Simulation summary

r2SCAN+rVV10 gives bis(ethylcyclopentadienyl)ruthenium adsorbed on a full inhibitor layer of pyridine (bound by pyridine → C5H4N* + H*; 2.0 per nm²) on a-MoO3 with 4.1 OH/nm² (Mo native oxide model) (1.46 nm² supercell) (remark: a structure isn't fully relaxed; one patch of a glass that a learned potential made) a shortest distance from the molecule's Ru to the surface's H of 2.50 Å, a height of the precursor's Ru above the undisturbed layer's top heavy atom of -0.1 Å and a net Bader charge of the adsorbed molecule of 0.07 e.
r2SCAN+rVV10 gives bis(cyclopentadienyl)ruthenium adsorbed on dried amorphous SiO2 surface exposing strained Si sites (free OH density 1.4 nm⁻²) (1.45 nm² supercell) (remark: one patch of a glass that a learned potential made; the slab has a lower form) a shortest distance from the molecule's Ru to the surface's H of 2.56 Å and a net Bader charge of the adsorbed molecule of 0.08 e.